Relaxed structures from a DFT study of Ga on Al's site near the interface of amorphous Al2O3 on amorphous InGa3Zn2O8

They can include metastable forms and reference structures, such as a clean host or a free molecule. Learned potentials proposed many of the starting structures, and made any amorphous part.

A periodic cell (Al51Ga31In10O158Zn20, charge +1, net moment 1 μB), relaxed in r2SCAN:
270
Lattice="11 0 0 0 11 0 0 0 25.3497" pbc="T T T"
Ga 8.379 3.906 0.21
O 7.872 9.404 0.243
O 0.285 9.919 0.292
In 2.5 3.906 0.447
Zn 3.587 0.688 0.698
O 5.589 7.176 0.721
Zn 7.597 0.365 0.764
Ga 5.524 5.219 0.978
Ga 3.428 7.338 1.021
Ga 9.586 9.103 0.952
O 8.961 5.463 1.138
O 5.738 3.178 1.22
O 3.668 5.465 1.179
O 1.51 7.736 1.216
In 10.987 6.195 1.267
O 8.967 2.817 1.593
O 2.959 2.29 1.685
Zn 10.913 2.874 1.701
O 3.294 10.096 1.722
O 0.348 0.996 1.766
Zn 1.441 9.725 1.92
O 6.264 0.346 2.19
O 8.983 10.566 2.153
O 0.788 4.461 2.321
O 9.855 7.799 2.338
Ga 6.012 2.088 2.631
O 6.001 5.504 2.807
Zn 8.295 6.405 2.754
O 3.926 7.818 2.791
O 7.239 8.003 3.068
Ga 10.287 0.386 3.178
Zn 8.676 3.675 3.263
Ga 5.614 7.28 3.346
Ga 3.847 9.854 3.45
Ga 2.805 2.011 3.468
In 7.278 10.011 3.485
O 0.371 9.836 3.608
O 4.629 2.537 3.877
O 7.27 2.455 3.931
Zn 4.759 4.573 3.908
O 0.936 6.714 3.866
Ga 10.703 8.074 3.97
O 2.851 0.335 4.121
Ga 1.258 4.809 4.082
O 10 1.879 4.274
O 8.715 5.244 4.288
Zn 2.78 7.134 4.329
O 5.41 9.767 4.407
O 1.739 2.947 4.59
O 3.097 5.213 4.679
O 8.662 10.694 4.926
O 2.944 8.909 5.043
Zn 1.601 10.345 5.139
Ga 8.301 1.536 5.205
O 5.163 7.223 5.172
Ga 5.471 2.454 5.574
O 5.897 4.261 5.62
O 10.033 8.009 5.647
O 0.515 4.706 5.831
Zn 10.703 2.91 5.864
Ga 4.609 8.853 5.982
O 6.646 1.151 6.109
In 7.81 4.998 6.197
Zn 4.802 5.852 6.41
O 8.747 2.88 6.49
In 2.431 3.868 6.543
Zn 10.747 6.335 6.6
O 4.033 2.436 6.745
In 9.125 9.588 6.694
O 0.555 10.304 6.7
O 4.526 10.453 6.999
O 7.091 9.173 7.209
O 0.95 2.457 7.441
Ga 6.305 10.817 7.381
O 9.181 5.753 7.483
O 1.334 7.061 7.48
O 6.317 6.008 7.649
O 3.639 5.095 7.748
Zn 1.519 0.593 7.764
O 4.217 8.052 7.789
Ga 0.857 8.754 7.778
O 8.859 0.271 8.066
Ga 4.442 1.924 8.457
In 8.032 2.225 8.464
O 10.116 8.88 8.487
O 6.125 1.17 8.698
Zn 2.898 6.717 8.691
Ga 3.86 9.791 8.683
In 6.188 7.826 8.769
O 3.144 0.749 8.912
Ga 5.457 4.835 8.944
O 2.028 9.542 8.909
O 7.13 3.998 9.105
Ga 0.369 2.741 9.212
Zn 8.778 5.132 9.243
O 9.645 3.223 9.514
O 5.488 9.701 9.633
O 0.25 0.883 9.723
O 4.513 3.302 9.665
O 1.631 3.963 9.792
Ga 9.598 10.924 9.765
Ga 9.509 7.91 9.919
O 4.869 6.307 9.957
O 7.786 7.324 9.985
Zn 1.903 0.055 10.376
O 10.077 6.234 10.358
Zn 6.303 0.233 10.56
O 8.211 0.985 10.558
O 2.14 6.953 10.613
Ga 3.09 3.361 10.812
O 9.808 9.478 10.99
In 0.782 5.425 11.134
O 3.004 9.83 11.327
O 2.458 1.782 11.536
In 9.131 2.582 11.633
Zn 7.856 6.302 11.725
Ga 4.444 6.378 11.753
Ga 2.217 8.312 11.892
O 5.324 1.036 12.044
O -0.001 3.525 11.952
O 3.522 4.693 12.034
O 8.24 4.46 12.151
O 6.093 6.887 12.414
Zn 3.674 0.2 12.517
O 10.296 1.111 12.831
Ga 1.076 1.594 12.8
Ga 9.865 9.103 12.83
O 3.509 7.481 12.974
O 8.526 7.821 12.972
O 0.655 8.345 12.995
O 0.631 5.652 13.259
Ga 6.187 1.875 13.388
O 1.961 0.099 13.495
Ga 6.759 8.238 13.521
O 8.032 2.127 13.624
O 5.989 3.686 13.663
Al 0.053 4.064 13.654
Al 7.832 4.084 13.829
Zn 4.111 4.151 13.753
O 6.597 10.034 13.761
O 1.286 2.882 14.079
Al 0.732 7.06 14.254
O 9.731 10.033 14.413
Ga 9.459 0.955 14.575
O 9.569 4.047 14.6
O 7.52 5.595 14.799
Al 3.765 7.508 14.808
O 4.229 5.712 15.015
O 5.536 1.362 15.1
O 5.802 7.619 15.083
O 3.385 9.317 15.068
Al 2.017 10.486 15.118
O 2.114 6.793 15.262
O 10.374 7.285 15.323
Al 6.51 10.85 15.291
O 3.316 3.435 15.496
Al 5.901 5.796 15.616
Al 8.814 6.49 15.703
Al 1.479 2.514 15.841
O 8.101 0.373 15.905
O 10.571 1.908 15.9
Al 2.589 5.135 15.88
Al 9.979 9.002 15.9
O 2.324 0.957 16.034
O 0.703 9.665 16.039
Al 4.831 2.704 16.141
O 8.312 8.213 16.079
O 0.889 4.289 16.168
Al 9.893 3.584 16.391
O 5.863 4.13 16.474
O 5.787 9.82 16.504
Al 6.636 8.223 16.719
Al 4.114 9.392 16.697
O 8.176 2.883 16.938
O 9.07 5.205 16.939
O 4.12 7.679 16.982
O 6.746 6.38 17.177
Al 7.393 4.432 17.34
Al 8.068 1.221 17.465
O 4.4 1.943 17.634
O 2.72 5.332 17.627
O 2.966 10.198 17.649
O 1.631 2.519 17.807
Al 1.21 9.631 17.765
Al 2.774 1.029 17.905
Al 2.976 7.01 18.128
O 10.273 9.102 18.126
O 10.39 3.465 18.231
Al 1.262 4.338 18.203
O 1.487 7.957 18.236
O 6.639 0.628 18.328
O 6.96 8.553 18.447
O 9.45 0.81 18.499
O 0.98 0.195 18.607
Al 0.017 1.802 18.557
O 0.215 5.728 18.656
Al 7.344 6.846 18.922
Al 10.83 7.437 18.883
Al 9.549 5.028 18.986
O 7.608 4.776 19.07
O 9.098 6.862 19.144
Al 5.227 1.569 19.18
Al 6.484 10.074 19.356
Al 9.542 10.241 19.358
O 3.496 0.957 19.653
O 4.849 9.354 19.683
O 3.58 6.839 19.755
O 1.964 4.228 20.003
O 6.042 2.911 20.112
O 6.053 6.441 20.073
O 0.539 1.886 20.283
O 8.043 10.069 20.251
Al 1.083 0.146 20.486
Al 6.217 4.696 20.476
O 5.782 0.465 20.615
O 2.241 9.768 20.605
O 9.837 4.633 20.724
Al 3.031 5.474 20.682
O 0.283 7.502 20.69
Al 5.007 7.828 20.659
Al 3.929 10.527 20.677
O 10.559 10.255 20.775
Al 1.426 3.037 21.213
O 4.423 4.607 21.351
Al 6.61 1.816 21.481
Al 0.069 5.719 21.582
Al 1.886 8.263 21.59
O 1.811 6.334 21.719
O 6.348 8.507 21.677
O 3.689 8.18 21.924
Al 7.68 9.539 21.915
O 8.308 2.275 21.968
O 7.255 4.823 21.969
Al 8.864 4.068 22.122
O 2.783 2.438 22.232
O 1.099 0.391 22.283
O 0.613 4.055 22.398
O 4.01 10.928 22.499
Al 10.71 10.188 22.616
Al 4.2 3.42 22.666
O 9.192 9.066 22.727
O 5.694 2.484 22.843
O 9.893 6.098 22.796
O 7.159 0.064 22.869
Al 2.572 0.83 23.054
O 0.914 8.837 23.051
Ga 6.629 5.783 23.419
Al 8.484 1.287 23.474
O 4.952 6.322 23.453
Al 4.296 7.909 23.531
Al 9.327 7.502 23.592
Al 5.447 10.796 23.574
O 10.018 0.469 23.875
O 9.326 3.777 23.891
Al 0.091 3.995 24.063
O 7.659 7.164 24.096
O 5.449 9.138 24.192
O 4.078 3.501 24.424
O 2.15 0.576 24.707
O 2.943 8.017 24.651
Al 5.743 2.615 24.782
Al 1.127 8.408 24.818
O 5.149 0.888 24.911
O 7.577 1.91 24.864
O 6.687 4.534 24.861
O 0.969 5.192 24.996
O 10.348 7.732 25.02
O 0.536 2.615 25.075
Al 6.655 8.224 25.137
Al 0.445 0.771 25.248

A periodic cell (Al51Ga31In10O158Zn20, charge -1, net moment 1 μB), relaxed in r2SCAN:
270
Lattice="11 0 0 0 11 0 0 0 25.3497" pbc="T T T"
Ga 8.369 3.917 0.224
O 7.865 9.399 0.23
O 0.285 9.906 0.277
In 2.505 3.901 0.433
Zn 7.592 0.358 0.739
Zn 3.598 0.681 0.685
O 5.585 7.187 0.698
Ga 9.583 9.095 0.929
Ga 5.526 5.227 0.967
Ga 3.437 7.345 0.999
O 8.95 5.474 1.144
O 5.75 3.181 1.213
O 3.67 5.47 1.155
O 1.512 7.727 1.194
In 10.986 6.191 1.26
O 8.971 2.824 1.598
O 2.972 2.287 1.675
Zn 10.917 2.86 1.701
O 3.292 10.094 1.716
O 0.352 0.98 1.763
Zn 1.437 9.709 1.906
O 8.986 10.563 2.132
O 6.266 0.347 2.176
O 0.789 4.455 2.313
O 9.858 7.803 2.324
Ga 6.022 2.089 2.624
O 5.996 5.51 2.795
Zn 8.294 6.405 2.757
O 3.927 7.816 2.779
O 7.24 8.004 3.06
Ga 10.283 0.377 3.177
Zn 8.701 3.666 3.28
Ga 5.615 7.285 3.345
Ga 3.846 9.853 3.442
Ga 2.81 2.009 3.459
In 7.284 10.015 3.473
O 0.378 9.829 3.604
O 0.937 6.713 3.845
O 4.634 2.535 3.869
O 7.275 2.456 3.927
Zn 4.764 4.572 3.907
Ga 10.701 8.07 3.963
O 2.856 0.334 4.117
Ga 1.259 4.805 4.073
O 9.999 1.888 4.261
O 8.716 5.248 4.289
Zn 2.779 7.134 4.317
O 5.414 9.757 4.391
O 1.744 2.947 4.579
O 3.096 5.217 4.668
O 8.681 10.693 4.907
O 2.951 8.905 5.037
Zn 1.604 10.34 5.138
Ga 8.302 1.532 5.204
O 5.171 7.217 5.169
Ga 5.468 2.449 5.574
O 5.893 4.258 5.615
O 10.032 7.999 5.642
O 0.511 4.709 5.817
Zn 10.697 2.912 5.865
Ga 4.621 8.849 5.977
O 6.641 1.134 6.09
In 7.813 4.998 6.2
Zn 4.807 5.849 6.413
O 8.741 2.879 6.489
In 2.429 3.872 6.542
Zn 10.748 6.332 6.603
O 4.027 2.428 6.741
In 9.128 9.583 6.691
O 0.565 10.293 6.707
O 4.534 10.447 6.995
O 7.087 9.161 7.196
O 0.943 2.465 7.438
Ga 6.317 10.815 7.383
O 9.188 5.745 7.494
O 1.334 7.051 7.493
O 6.324 6 7.65
Zn 1.515 0.605 7.751
O 3.646 5.092 7.754
O 4.223 8.043 7.78
Ga 0.859 8.748 7.794
O 8.84 0.264 8.065
Ga 4.434 1.917 8.456
In 8.032 2.231 8.474
O 10.116 8.884 8.502
O 6.121 1.169 8.696
Zn 2.903 6.713 8.701
Ga 3.864 9.781 8.675
In 6.195 7.821 8.768
O 3.138 0.732 8.904
Ga 5.455 4.828 8.95
O 2.041 9.503 8.935
O 7.129 4.002 9.137
Ga 0.368 2.739 9.214
Zn 8.78 5.135 9.258
O 9.647 3.226 9.529
O 5.489 9.695 9.635
O 0.248 0.874 9.716
O 4.508 3.291 9.671
O 1.63 3.958 9.807
Ga 9.593 10.914 9.766
Ga 9.515 7.911 9.94
O 4.868 6.306 9.959
O 7.791 7.316 9.992
Zn 1.897 0.034 10.368
O 10.087 6.234 10.374
Zn 6.304 0.232 10.562
O 8.209 0.983 10.564
O 2.164 6.937 10.644
Ga 3.088 3.35 10.823
O 9.811 9.475 11.014
In 0.784 5.417 11.155
O 3 9.827 11.347
O 2.456 1.766 11.54
In 9.132 2.579 11.643
Zn 7.842 6.3 11.733
Ga 4.423 6.382 11.751
Ga 2.21 8.312 11.912
O 0 3.519 11.979
O 3.524 4.685 12.045
O 5.324 1.038 12.052
O 8.239 4.461 12.162
O 6.079 6.894 12.414
Zn 3.672 0.204 12.522
O 10.292 1.093 12.844
Ga 1.072 1.575 12.804
Ga 9.86 9.102 12.857
O 3.506 7.483 12.992
O 8.515 7.822 12.986
O 0.649 8.337 13.017
O 0.634 5.646 13.286
Ga 6.188 1.875 13.398
O 1.965 0.089 13.515
Ga 6.749 8.237 13.528
O 8.031 2.122 13.636
O 5.994 3.686 13.672
Al 0.07 4.054 13.687
Zn 4.114 4.145 13.764
Al 7.837 4.083 13.838
O 6.589 10.034 13.77
O 1.3 2.858 14.081
Al 0.725 7.057 14.281
O 9.731 10.023 14.447
Ga 9.461 0.945 14.591
O 9.567 4.029 14.605
O 7.52 5.6 14.799
Al 3.764 7.506 14.819
O 4.227 5.709 15.024
O 5.532 1.363 15.113
O 5.791 7.617 15.089
O 3.391 9.309 15.094
Al 2.03 10.485 15.14
O 2.115 6.796 15.277
O 10.366 7.285 15.345
Al 6.502 10.848 15.301
O 3.321 3.432 15.507
Al 5.901 5.792 15.62
Al 8.801 6.499 15.726
Al 1.491 2.517 15.848
O 8.092 0.371 15.912
O 10.575 1.902 15.909
Al 2.585 5.135 15.889
O 2.335 0.962 16.047
Al 9.986 9.001 15.954
O 0.715 9.666 16.048
O 0.893 4.287 16.129
O 8.301 8.22 16.091
Al 4.827 2.698 16.163
Al 9.891 3.577 16.395
O 5.862 4.125 16.478
O 5.778 9.815 16.507
Al 6.625 8.221 16.729
Al 4.112 9.377 16.728
O 8.168 2.874 16.943
O 9.054 5.189 16.929
O 4.125 7.667 17.02
O 6.743 6.379 17.172
Al 7.388 4.42 17.35
Al 8.058 1.215 17.474
O 2.728 5.322 17.632
O 4.399 1.948 17.662
O 2.968 10.207 17.658
O 1.64 2.538 17.811
Al 1.216 9.632 17.778
Al 2.773 1.033 17.926
O 10.274 9.121 18.107
O 10.392 3.467 18.218
Al 1.266 4.356 18.232
Al 2.966 6.996 18.161
O 1.496 7.966 18.231
O 6.629 0.617 18.323
O 9.448 0.818 18.495
O 6.934 8.551 18.455
O 0.981 0.21 18.597
Al 0.016 1.811 18.552
O 0.207 5.75 18.557
Al 9.562 5.067 18.948
Al 7.339 6.847 18.923
Al 10.844 7.444 18.945
O 7.601 4.783 19.07
O 9.083 6.875 19.086
Al 5.231 1.554 19.211
Al 6.475 10.075 19.378
Al 9.545 10.247 19.353
O 3.501 0.934 19.676
O 4.832 9.358 19.672
O 3.549 6.829 19.8
O 1.946 4.268 20.037
O 6.061 2.911 20.108
O 6.046 6.446 20.074
O 8.05 10.059 20.234
O 0.551 1.898 20.269
Al 1.072 0.155 20.486
Al 6.232 4.697 20.482
O 5.828 0.471 20.625
O 2.186 9.745 20.581
O 9.887 4.71 20.668
O 0.28 7.505 20.667
Al 4.998 7.832 20.655
Al 3.864 10.464 20.688
Al 3.018 5.492 20.799
O 10.526 10.329 20.782
Al 1.387 3.061 21.225
O 4.454 4.595 21.354
Al 6.663 1.836 21.477
Al 0.133 5.841 21.532
Al 1.818 8.156 21.532
O 6.35 8.541 21.649
O 1.894 6.255 21.924
O 3.678 8.249 21.891
Al 7.693 9.559 21.904
O 8.349 2.331 21.972
O 7.295 4.844 21.96
Al 8.979 4.202 22.135
O 2.763 2.466 22.24
O 1.106 0.394 22.282
O 0.489 3.989 22.397
O 4.007 10.951 22.485
Al 10.716 10.181 22.601
Al 4.21 3.409 22.655
O 9.191 9.064 22.724
O 5.708 2.478 22.835
O 9.858 6.053 22.757
O 7.19 0.09 22.861
Al 2.571 0.846 23.048
O 0.902 8.825 23.037
Ga 6.627 5.786 23.395
O 4.965 6.37 23.405
Al 8.52 1.344 23.465
Al 4.277 7.944 23.493
Al 5.462 10.822 23.538
Al 9.332 7.485 23.558
O 10.03 0.479 23.879
O 9.319 3.787 23.936
Al 0.086 3.978 24.077
O 7.662 7.165 24.076
O 5.452 9.16 24.16
O 4.091 3.499 24.416
O 2.952 8.044 24.644
O 2.156 0.575 24.702
Al 5.755 2.618 24.773
Al 1.128 8.398 24.788
O 5.158 0.89 24.897
O 7.581 1.918 24.863
O 6.676 4.549 24.852
O 0.966 5.18 24.997
O 10.345 7.712 24.996
O 0.548 2.604 25.087
Al 6.647 8.228 25.1
Al 0.447 0.76 25.24

A periodic cell (Al51Ga31In10O158Zn20), relaxed in r2SCAN:
270
Lattice="11 0 0 0 11 0 0 0 25.3497" pbc="T T T"
Ga 8.355 4.048 0.212
O 7.876 9.409 0.275
O 0.285 9.942 0.298
In 2.525 3.939 0.436
Zn 3.592 0.748 0.699
Zn 7.579 0.363 0.752
O 5.584 7.277 0.771
Ga 5.551 5.285 0.861
Ga 3.444 7.387 1.027
Ga 9.593 9.124 0.968
O 3.692 5.519 1.136
O 8.982 5.559 1.16
O 1.526 7.767 1.229
O 5.646 3.125 1.262
In 0.014 6.223 1.287
O 8.946 2.906 1.574
O 2.901 2.32 1.698
Zn 10.89 2.911 1.671
O 3.303 10.155 1.74
O 0.334 1.027 1.756
Zn 1.456 9.753 1.916
O 6.26 0.305 2.197
O 8.985 10.581 2.175
O 0.779 4.481 2.343
O 9.878 7.838 2.361
Ga 6.001 2.048 2.629
O 6.004 5.513 2.742
Zn 8.32 6.436 2.78
O 3.926 7.864 2.801
O 7.256 8.002 3.142
Ga 10.302 0.408 3.166
Zn 8.618 3.702 3.251
Ga 5.617 7.273 3.295
Ga 2.793 2.022 3.474
Ga 3.861 9.884 3.461
In 7.286 10.012 3.5
O 0.389 9.866 3.615
Zn 4.771 4.553 3.82
O 7.261 2.428 3.937
O 4.62 2.526 3.888
O 0.959 6.736 3.888
Ga 10.734 8.104 3.982
O 2.855 0.355 4.147
Ga 1.266 4.827 4.088
O 10.004 1.869 4.286
O 8.709 5.247 4.306
Zn 2.813 7.141 4.334
O 5.413 9.812 4.442
O 1.73 2.95 4.611
O 3.12 5.201 4.652
O 8.64 10.694 4.964
O 5.142 7.232 5.139
O 2.94 8.921 5.059
Ga 8.313 1.541 5.212
Zn 1.605 10.358 5.151
Ga 5.481 2.468 5.565
O 5.904 4.274 5.584
O 10.06 8.024 5.661
Zn 10.719 2.92 5.845
O 0.53 4.721 5.841
Ga 4.611 8.858 5.976
O 6.663 1.193 6.159
In 7.81 5.001 6.209
Zn 4.808 5.842 6.361
O 8.766 2.89 6.493
In 2.444 3.862 6.534
Zn 10.75 6.339 6.604
In 9.128 9.587 6.706
O 0.562 10.31 6.716
O 4.052 2.441 6.754
O 4.53 10.454 7.015
O 7.095 9.175 7.23
O 0.954 2.46 7.444
Ga 6.308 10.82 7.376
O 9.182 5.768 7.492
O 1.338 7.058 7.493
O 6.308 6.016 7.627
O 3.656 5.095 7.731
Zn 1.529 0.602 7.76
O 4.219 8.052 7.785
Ga 0.862 8.754 7.78
O 8.869 0.271 8.078
Ga 4.449 1.91 8.46
In 8.026 2.217 8.451
O 10.121 8.873 8.493
O 6.124 1.147 8.724
Zn 2.907 6.714 8.685
Ga 3.864 9.78 8.69
In 6.184 7.819 8.768
O 3.141 0.744 8.914
Ga 5.435 4.831 8.908
O 2.034 9.526 8.922
O 7.116 3.995 9.057
Ga 0.361 2.738 9.208
Zn 8.771 5.126 9.243
O 9.636 3.217 9.516
O 0.247 0.883 9.734
O 4.507 3.297 9.661
O 5.475 9.675 9.665
O 1.624 3.955 9.796
Ga 9.597 10.922 9.778
O 4.858 6.295 9.943
Ga 9.51 7.9 9.919
O 7.788 7.305 9.974
Zn 1.899 0.042 10.372
O 10.078 6.225 10.364
Zn 6.301 0.215 10.572
O 8.207 0.974 10.569
O 2.143 6.934 10.619
Ga 3.086 3.345 10.809
O 9.806 9.467 10.993
In 0.778 5.411 11.146
O 2.991 9.819 11.337
O 2.456 1.765 11.532
In 9.135 2.572 11.636
Zn 7.844 6.293 11.722
Ga 4.427 6.363 11.738
Ga 2.205 8.299 11.894
O 5.312 1.028 12.047
O 0.001 3.515 11.965
O 3.515 4.676 12.034
O 8.227 4.447 12.131
O 6.078 6.885 12.392
Zn 3.667 0.187 12.524
O 10.291 1.09 12.822
Ga 1.071 1.573 12.792
Ga 9.858 9.091 12.835
O 3.499 7.464 12.967
O 8.508 7.819 12.956
O 0.644 8.325 12.996
O 0.632 5.637 13.269
Ga 6.18 1.872 13.386
O 1.954 0.082 13.5
Ga 6.742 8.232 13.506
O 8.025 2.112 13.613
O 5.986 3.684 13.646
Al 0.072 4.045 13.679
Zn 4.101 4.129 13.755
Al 7.834 4.077 13.815
O 6.583 10.028 13.75
O 1.304 2.849 14.07
Al 0.717 7.047 14.265
O 9.731 10.02 14.414
Ga 9.457 0.941 14.57
O 9.561 4.013 14.579
O 7.515 5.596 14.766
Al 3.752 7.487 14.793
O 4.217 5.694 15.009
O 5.531 1.359 15.099
O 5.773 7.609 15.061
O 3.359 9.289 15.069
Al 2.002 10.473 15.125
O 2.106 6.78 15.262
O 10.351 7.281 15.319
Al 6.5 10.843 15.283
O 3.314 3.418 15.5
Al 5.896 5.777 15.593
Al 8.787 6.493 15.711
Al 1.483 2.497 15.843
O 8.097 0.353 15.893
O 10.571 1.888 15.888
Al 2.57 5.117 15.879
Al 9.969 8.997 15.919
O 2.327 0.938 16.043
O 0.69 9.664 16.047
O 0.875 4.27 16.11
O 8.289 8.222 16.061
Al 4.822 2.686 16.157
Al 9.9 3.573 16.38
O 5.865 4.113 16.456
O 5.755 9.812 16.478
Al 6.606 8.217 16.691
Al 4.089 9.366 16.691
O 8.177 2.855 16.917
O 9.053 5.178 16.901
O 4.121 7.661 17.016
O 6.75 6.377 17.131
Al 7.399 4.4 17.318
Al 8.077 1.201 17.454
O 2.712 5.308 17.621
O 4.392 1.931 17.653
O 2.969 10.178 17.666
O 1.633 2.525 17.804
Al 1.194 9.62 17.78
Al 2.765 1.011 17.924
Al 2.942 6.984 18.135
O 10.268 9.112 18.137
O 10.382 3.451 18.218
Al 1.256 4.34 18.24
O 1.475 7.947 18.208
O 6.636 0.61 18.294
O 6.92 8.551 18.414
O 9.436 0.794 18.516
O 0.988 0.203 18.601
Al 0.01 1.8 18.571
O 0.193 5.731 18.572
Al 7.33 6.841 18.87
Al 10.831 7.43 18.949
O 7.596 4.764 19.037
Al 9.55 5.045 18.972
O 9.066 6.859 19.081
Al 5.226 1.545 19.2
Al 6.499 10.092 19.328
Al 9.529 10.219 19.383
O 3.515 0.901 19.67
O 3.503 6.838 19.788
O 4.926 9.34 19.799
O 1.944 4.26 20.034
O 5.987 6.413 19.967
O 6.034 2.914 20.086
O 0.564 1.896 20.277
O 8.019 9.955 20.262
Al 6.214 4.679 20.42
Al 1.081 0.15 20.491
O 5.861 0.482 20.604
Al 4.944 7.759 20.613
O 2.198 9.727 20.583
O 9.865 4.702 20.698
O 0.272 7.501 20.668
Al 3.868 10.458 20.716
Al 2.995 5.487 20.796
O 10.52 10.347 20.798
Al 1.397 3.061 21.241
O 4.455 4.639 21.358
Al 6.643 1.859 21.469
Al 0.129 5.832 21.547
Al 1.81 8.15 21.538
O 6.534 8.137 21.747
O 7.267 4.965 21.884
O 1.897 6.274 21.927
O 3.716 8.237 21.897
Al 7.707 9.473 21.944
O 8.307 2.363 21.993
O 2.792 2.484 22.237
Al 8.911 4.263 22.172
O 1.141 0.394 22.279
O 0.539 4.032 22.407
O 4.023 10.953 22.494
Al 10.733 10.199 22.613
Al 4.234 3.451 22.675
O 9.225 9.06 22.745
O 7.183 0.021 22.842
O 5.698 2.469 22.833
O 9.849 6.081 22.761
Ga 6.645 6.446 22.798
O 0.913 8.833 23.05
Al 2.594 0.873 23.057
Al 8.507 1.325 23.458
O 5.012 6.43 23.505
Al 4.252 7.978 23.532
Al 9.383 7.503 23.611
Al 5.469 10.877 23.572
O 10.042 0.489 23.858
O 9.319 3.831 23.938
Al 0.086 4.006 24.077
O 7.705 7.208 24.11
O 5.489 9.18 24.12
O 4.087 3.533 24.424
O 2.156 0.596 24.706
O 2.95 8.107 24.678
Al 5.793 2.684 24.812
Al 1.134 8.441 24.816
O 5.143 0.934 24.915
O 7.579 1.856 24.856
O 6.667 4.489 24.909
O 0.966 5.202 25.017
O 10.38 7.738 25.038
O 0.541 2.628 25.079
Al 6.657 8.249 25.127
Al 0.447 0.794 25.237
